Calculated properties

HSE06 ΔSCF on r2SCAN+rVV10 geometries predicts that a Cl atom (in Cl3H3MoN2; bonded to Mo; accepting 2 H bonds from O) of the adsorbed product of the step O-MoCl4* + N2H4 → O-MoCl3(NHNH2)* + HCl (earlier: MoCl5 binds at O-H and loses Cl as HCl) on (101)-oriented α-cristobalite SiO2 with a single-silanol surface concentration of 4.9 × 10¹⁴ cm⁻² (surface concentration Γ = 0.61 nm⁻²) (remark: not checked against measurements; the product may have lower forms) has a Cl 2p3/2 binding energy shift relative to Cl bonded to H in gas-phase HCl of -3.30 eV.